First-principles data

formula & space group & theory & heat of formation [eV/atom] \\
\hline
Sn$_{4}$CdTe$_{5}$ & I4 & DFT (PBEsol) & -0.27 \\